First-principles data

We ran DFT-LDA on SiSn (space group I-4m2, tetragonal) and found that its density of electronic states g(E) within roughly 0.4 eV on either side of the Fermi level is 0.086 states/eV per atom.

When Cd substituting for In (site 2 of 2) in Mg12PtIn3 (space group P4/mmm) (1 in 6) is calculated with r2SCAN meta-GGA, the density of electronic states g(E) within roughly 0.4 eV on either side of the Fermi level is 0.388 states/eV per atom.

We ran HSE06 hybrid DFT on a neutral vacancy on the silver sublattice in AgAu2 (space group I41/amd, tetragonal) (24-atom cell) and found that its density of electronic states g(E) within roughly 0.4 eV on either side of the Fermi level is 0.263 states/eV per atom.

We ran r2SCAN meta-GGA on V2TiHfGe2 (space group Cmcm, orthorhombic) and found that its density of electronic states g(E) within roughly 0.4 eV on either side of the Fermi level is 0.563 states/eV per atom.

When a nickel atom occupying an iron lattice site (next to 4 Co and 4 Fe) in inverse Heusler CoFe2Ge (1 in 16) is calculated with r2SCAN meta-GGA, the density of electronic states g(E) within roughly 0.4 eV on either side of the Fermi level is 0.620 states/eV per atom, the electron spin polarization in an energy window around E_F is -34.09 %, the net magnetic moment of the simulation cell (spin only) is 44.82 μB and the largest single-site spin moment (m_max) is 2.856 μB.

When a scandium atom occupying a zirconium lattice site (13-fold site) in In2CoZr6 (space group P-62m, hexagonal) (1 in 18) is calculated with DFT (PBEsol), the density of electronic states g(E) within roughly 0.4 eV on either side of the Fermi level is 1.105 states/eV per atom.

When PdTi4S8 (space group C2/m, monoclinic) is calculated with DFT (PBEsol), the density of electronic states g(E) within roughly 0.4 eV on either side of the Fermi level is 0.368 states/eV per atom.

We ran BEEF-vdW on Ag3Cu2Pt (space group Cm, monoclinic) and found that its density of electronic states g(E) within roughly 0.4 eV on either side of the Fermi level is 0.318 states/eV per atom.

When a niobium atom occupying a tantalum lattice site in a sheet of TaHf2SSe5 (1 in 5) is calculated with HSE06 hybrid DFT (remark: doubtful: the cells may differ in a second way, such as a distortion that only some of them made, so their differences needn't come from the stated change), the density of electronic states g(E) within roughly 0.4 eV on either side of the Fermi level is 0.236 states/eV per atom.

We ran r2SCAN meta-GGA on a manganese atom occupying a titanium lattice site in GaInPd2Ti2 (space group P-6m2, hexagonal) (1 in 12) and found that its density of electronic states g(E) within roughly 0.4 eV on either side of the Fermi level is 0.594 states/eV per atom, its electron spin polarization in an energy window around E_F is -2.18 %, its net magnetic moment of the simulation cell (spin only) is 3.826 μB and its largest single-site spin moment (m_max) is 4.103 μB.

We ran optPBE-vdW on a neutral gold antisite on the iridium site in In4AuIrSr2 (space group Amm2, orthorhombic) (32-atom cell) and found that its density of electronic states g(E) within roughly 0.4 eV on either side of the Fermi level is 0.469 states/eV per atom.

We ran DFT (PBEsol) on the neutral oxygen interstitial in AgYMg2 (space group Cmcm, orthorhombic) (32-atom cell) and found that its density of electronic states g(E) within roughly 0.4 eV on either side of the Fermi level is 0.595 states/eV per atom.

We ran DFT (PBEsol) on a gold atom occupying a platinum lattice site in Pd3Pt (space group P-6m2, hexagonal) (25% Au) and found that its density of electronic states g(E) within roughly 0.4 eV on either side of the Fermi level is 1.649 states/eV per atom.

When HfTi2VSi8 (space group P1) is calculated with r2SCAN meta-GGA, the density of electronic states g(E) within roughly 0.4 eV on either side of the Fermi level is 0.362 states/eV per atom.

We ran DFT (PBEsol) on As substituting for Si in Heusler MnCo2Si (space group Fm-3m) (1 in 8) and found that its density of electronic states g(E) within roughly 0.4 eV on either side of the Fermi level is 0.394 states/eV per atom, its electron spin polarization in an energy window around E_F is 51.90 %, its net magnetic moment of the simulation cell (spin only) is 41 μB and its largest single-site spin moment (m_max) is 2.986 μB.

When a gold atom occupying a platinum lattice site (4-fold site) in Ga4ZnPt3Y2 (space group C222, orthorhombic) (1 in 9) is calculated with HSE06 hybrid DFT, the density of electronic states g(E) within roughly 0.4 eV on either side of the Fermi level is 0.410 states/eV per atom.

We ran r2SCAN meta-GGA on VTa5Si2 (space group P-4m2, tetragonal) and found that its density of electronic states g(E) within roughly 0.4 eV on either side of the Fermi level is 0.953 states/eV per atom, its Hill shear modulus is 75.96 GPa, its Hill Young's modulus E_H is 202.8 GPa, its Poisson's ratio ν_H in the Hill approximation is 0.335, its polycrystalline longitudinal sound velocity is 4.831 km/s and its transverse wave speed c_T in a polycrystalline solid is 2.406 km/s.

When a tellurium atom occupying a sulfur lattice site (site 1 of 2) in Sc4S3 (space group Cmmm, orthorhombic) (1 in 12) is calculated with DFT-LDA, the density of electronic states g(E) within roughly 0.4 eV on either side of the Fermi level is 0.602 states/eV per atom.

When ZnAu2Mn (space group Fm-3m, cubic) is calculated with DFT-LDA, the density of electronic states g(E) within roughly 0.4 eV on either side of the Fermi level is 0.459 states/eV per atom, the electron spin polarization in an energy window around E_F is -33.45 %, the largest single-site spin moment (m_max) is 3.568 μB, the MCA energy (positive for easy-axis anisotropy) is 0.000 meV per atom, the K_u is 0.000 MJ/m³ and the orbital contribution to the magnetic moment of the most magnetic element is -0.025 μB.

When Pd2NpSi2 (space group I4/mmm, tetragonal) is calculated with HISS (remark: not the ground state), the density of electronic states g(E) within roughly 0.4 eV on either side of the Fermi level is 0.428 states/eV per atom, the electron spin polarization in an energy window around E_F is -10.93 % and the largest single-site spin moment (m_max) is 3.773 μB.

We ran LDA (VWN) on Y4AsSe3 (space group Pm-3m) and found that its density of electronic states g(E) within roughly 0.4 eV on either side of the Fermi level is 0.457 states/eV per atom.

We ran HSE06 hybrid DFT on a zirconium atom occupying a scandium lattice site (site 2 of 3) in Sc8C5 (space group C2/m, monoclinic) (1 in 16) and found that its density of electronic states g(E) within roughly 0.4 eV on either side of the Fermi level is 0.402 states/eV per atom.

When a neutral platinum antisite on the iridium site in Ga2PtIrBa (space group P4/nmm, tetragonal) (30-atom cell) is calculated with HSEsol, the density of electronic states g(E) within roughly 0.4 eV on either side of the Fermi level is 0.358 states/eV per atom.

When Ti6CN (space group P-31c, trigonal) is calculated with DFT (PBEsol), the density of electronic states g(E) within roughly 0.4 eV on either side of the Fermi level is 0.944 states/eV per atom.